We ran r²SCAN+U on rhombohedral Cu2FeRh3O7 (space group R3m, rhombohedral) and found that its V/N is 12 Å3/atom.

We ran r²SCAN+rVV10 on trigonal ScMnInBi3 (space group P-3m1, trigonal) and found that its mass per unit volume is 8.20 g/cm³, its energy relative to competing phases is 133 meV per atom, its cohesive energy Ec is 3.18 eV atom⁻¹ and its DOS at the Fermi level is 0.33 per eV per atom.

When MnFe3Rh4O12 (space group P-6m2) is calculated with r²SCAN+U, the largest site-resolved magnetic moment is 3.71 μ_B, the Js is 0.00 T and the energy of the lowest non-ferromagnetic order relative to the ferromagnetic state is -198 meV per magnetic atom.

When monoclinic Hf3ZrCrFeAl6 (space group Pm, monoclinic) is calculated with DFT-r2SCAN, the mass per unit volume is 7.31 g/cm³, the energy relative to competing phases is 11 meV per atom, the cohesive energy Ec is 4.99 eV atom⁻¹ and the DOS at the Fermi level is 0.52 per eV per atom.

We ran DFT-r2SCAN on Hf2NbFe (space group P-3m1) and found that its V/N is 18 Å3/atom.

We ran DFT-r2SCAN on CsNaLiYBi2 (space group Pmmn) and found that its V/N is 36 Å3/atom.

When monoclinic CaCSbF (space group Pm, monoclinic) is calculated with PET-MAD, harmonic, on a structure that the potential relaxed and DFT didn't, the minimum optical mode frequency at Γ from a machine-learning force field (MLFF, imaginary modes negative) is 5 cm^-1, the ω_max(Γ) (MLIP, no LO-TO splitting) is 1510 cm^-1, the phonon ω_min over cell-doubling q (ML potential, < 0 if imaginary) is 1 cm^-1, the MLIP minimum phonon frequency ω_min (negative if imaginary, otherwise 0) is 0 cm^-1, the phonon ω_max (MLIP) is 1556 cm^-1 and the MLIP-predicted mean phonon wavenumber is 351 cm^-1.

When the (111) surface of monoclinic Cs2TlGeTe4 (space group C2, monoclinic) is calculated with DFT-r2SCAN, the surface formation energy is 0.2 J/m^2.

When CsLiMgH4 (space group R3m) is calculated with DFT-r2SCAN, the V/N is 15 Å3/atom.

When monoclinic MnFeHfN3 (space group P2_1/m, monoclinic) is calculated with DFT-r2SCAN, the V/N is 12 Å3/atom.

We ran r²SCAN+rVV10 on tetragonal AuAs3 (space group I-42d, tetragonal) and found that its E_f is 0.2 eV atom⁻¹.

When tetragonal Pt2NiIn (space group I4/mmm, tetragonal) is calculated with PBEsol+DMFT at 600 K with a fixed double counting, paramagnetic, the energy gap from paramagnetic DMFT is 0.0 eV, the mass enhancement m*/m from DFT+DMFT is 2.10, the Sommerfeld constant per formula unit calculated within DMFT is 15.3 mJ/(mol K²), the largest equal-time local moment along one axis in DMFT is 1.03 μ_B and the maximum single-axis long-lived local moment of the paramagnetic phase from DMFT is 0.50 μ_B.

When B2N2Se (space group P1) is calculated with DFT-HSE06, the computed Eg is 2.8 eV.

When triclinic V3Se5 (space group P-1, triclinic) is calculated with r²SCAN+rVV10, the V/N is 20 Å3/atom.

When monoclinic La2PtO5 (space group P2_1/c, monoclinic) is calculated with r²SCAN+rVV10, the mass per unit volume is 8.65 g/cm³, the energy relative to competing phases is 1 meV per atom and the cohesive energy Ec is 6.27 eV atom⁻¹.

We ran DFT-r2SCAN on Y2FeSn4 (space group Amm2) and found that its largest site-resolved magnetic moment is 2.33 μ_B, its Js is 0.00 T, its absolute spin polarisation at the Fermi level is 0.00 % and its energy of the lowest non-ferromagnetic order relative to the ferromagnetic state is -42 meV per magnetic atom.

We ran DFT-r2SCAN on cubic Cr3Sb (space group Pm-3n, cubic) and found that its mass per unit volume is 6.73 g/cm³, its energy relative to competing phases is 225 meV per atom, its cohesive energy Ec is 3.10 eV atom⁻¹ and its DOS at the Fermi level is 0.26 per eV per atom.

We ran r²SCAN+rVV10 on monoclinic PbSn6GeS8 (space group Pm, monoclinic) and found that its total magnetic moment per atom is 0.0 μB/atom.

When orthorhombic ZrSi3 (space group Cmcm, orthorhombic) is calculated with DFT-r2SCAN, the E_f is -0.3 eV atom⁻¹.

When orthorhombic Cd2Zn3O5 (space group Cmc2_1, orthorhombic) is calculated with DFT-r2SCAN, the E_f is -1.5 eV atom⁻¹.

When monoclinic NbSn2Bi (space group C2, monoclinic) is calculated with r²SCAN+rVV10, the mass per unit volume is 8.41 g/cm³, the energy relative to competing phases is 37 meV per atom, the cohesive energy Ec is 4.14 eV atom⁻¹ and the DOS at the Fermi level is 0.43 per eV per atom.

When Y2NiSnSe6 (space group C2/m) is calculated with r²SCAN+rVV10, the largest site-resolved magnetic moment is 1.34 μ_B, the Js is 0.00 T and the energy of the lowest non-ferromagnetic order relative to the ferromagnetic state is -25 meV per magnetic atom.

We ran DFT-r2SCAN on Y5B (space group P63/mmc) (remark: the magnetic order is undecided) and found that its total magnetic moment per atom is 0.2 μB/atom.

We ran DFT-r2SCAN on the (103) surface of monoclinic Li15Mn4O(PO4)3P4 (space group P2, monoclinic) (remark: perhaps lowered by a distortion) and found that its surface formation energy is 0.8 J/m^2.